crystal & symmetry & functional & result \\
\hline
K$_3$MoO$_7$P & C2/m, monoclinic & hybrid DFT (HSE06) & theoretical least direct gap 4.90 eV; theoretical band gap with spin-orbit coupling 4.89 eV \\
Ge$_6$NbTa$_2$ & C222, orthorhombic & DFT (r2SCAN) & permittivity at 633 nm (ε1) 24; permittivity at 633 nm (ε2) 31 \\
KCeVCl6 & P-31c & r²SCAN+U+rVV10 & nearest neighbours (V–Cl) 2.51 Å; nearest neighbours (Ce–Cl) 2.76 Å; nearest neighbours (K–Cl) 3.07 Å \\
ZnMnSi2O6 & C2/c & hybrid DFT (HSE06) & theoretical least direct gap 4.00 eV \\
K$_4$MnMo$_3$O$_{12}$ & P$\bar{1}$, triclinic & r²SCAN+U & bulk over shear modulus 2.10; longitudinal sound speed 3.72 km/s; transverse sound speed 2.01 km/s; mean sound speed 2.24 km/s; Debye temperature 256 K; minimum lattice thermal conductivity 0.63 W/(m K) \\
Cl$_3$NP$_2$Sr$_6$ & C2/m, monoclinic & r²SCAN+rVV10 & volume 27.4 Å³ per atom \\
As$_4$Cu$_8$Sr & I4/m, tetragonal & DFT (r2SCAN) & colour CIELAB (L*) 73; colour CIELAB (a*) -3; colour CIELAB (b*) 0.00; colour CIELAB (C*) 3 \\
F$_6$RhSc & R$\bar{3}$, rhombohedral & r²SCAN shifted to the HSE06 gap & refractive index at long wavelengths 1.62; electronic permittivity 2.63; refractive index at 589 nm 1.64; birefringence at long wavelengths 0.020; birefringence at 589 nm 0.023; Abbe number 46 \\
C14H12CoF2O6 & P21/c & r²SCAN+rVV10 & bulk modulus 18 GPa \\
ordered Rb$_{0.8}$K$_{0.2}$F & I4/m, tetragonal & r²SCAN+SOC & valence spin splitting 0.00 meV; valence spin splitting coefficient α 0.00 eV Å; conduction spin splitting 0.00 meV; conduction spin splitting coefficient α 0.00 eV Å \\
Pt$_2$Te$_3$ & R$\bar{3}$m, rhombohedral & r²SCAN+rVV10 & permittivity at 633 nm (ε1) -9.2; permittivity at 633 nm (ε2) 30 \\
F$_5$OV$_2$ & P1, triclinic & r²SCAN+U & electron density of states mass 6.5 m_e; effective density of conduction states at 300 K 4.1e+20 per cm³; distance to the next conduction band of its spin 0.02 eV; distance to the conduction bottom of the other spin 1.06 eV; hole mass 14 m_e; hole density of states mass 9.6 m_e \\
Ni$_8$PY$_2$ & Amm2, orthorhombic & DFT (r2SCAN) & plasma frequency 2.83 eV; rms Fermi velocity 2.49 ×10⁵ m/s; resistivity times mean free path 16.9 ×10⁻¹⁶ Ω m²; lowest plasma frequency 2.39 eV; highest plasma frequency 3.16 eV; resistivity times mean free path along best axis 13.5 ×10⁻¹⁶ Ω m² \\
As$_2$AuRb$_5$ & P6$_3$/mmc, hexagonal & r²SCAN+rVV10 & electrons per atom (filled shells, Rb 4p) 6.0; band centre from the valence band top (filled shells, Rb 4p) -12.51 eV; electrons per atom (filled shells, Au 5d) 9.7; band centre from the valence band top (filled shells, Au 5d) -3.97 eV; electrons per atom (filled shells, As 4s) 1.8; band centre from the valence band top (filled shells, As 4s) -9.47 eV \\
Cu$_4$YZr & Pmmm, orthorhombic & DFT (r2SCAN) & formation energy -0.15 eV per atom \\
BaCuGe & P2$_1$3, cubic & DFT (r2SCAN) & interband ε2 (0.5 eV) 85; interband ε2 (0.75 eV) 20; interband ε2 (1 eV) 4.3; interband ε2 (1.25 eV) 9.9; interband ε2 (1.5 eV) 19; interband ε2 (2 eV) 16 \\